{"formula": "TaTiC2", "sg": "R-3m, rhombohedral", "case": "(10-10)-oriented surface, 5.4 Å film", "xc": "GGA-PBE", "remark": "doubtful: it includes the strain energy of another functional's geometry", "surface energy σ [J/m2]": 3.86}
{"formula": "NiTiZrSi3", "sg": "Amm2, orthorhombic", "case": "(0 1 0)-oriented surface, 5.6 Å film", "xc": "GGA-PBEsol", "workfunction [eV]": 4.39}
{"formula": "W3GeSi5", "sg": "Fmm2, orthorhombic", "xc": "PET-OMat-S (machine-learned potential)", "volume [A^3/atom]": 14.0}
{"formula": "Pt2PdTiSi3Ge", "sg": "Pm, monoclinic", "xc": "LDA", "D(E) averaged from about 0.4 eV below to about 0.4 eV above E_F [states/eV per atom]": 0.498}